{"compound": "TiAuIn", "space_group": "F-43m", "method": "hybrid DFT (HSE06)", "electronic permittivity": 22.6, "refractive index": 4.76, "birefringence": 0.000, "reflectance below the gap": 0.426, "electronic polarisability [Å³ per formula unit]": 13.0}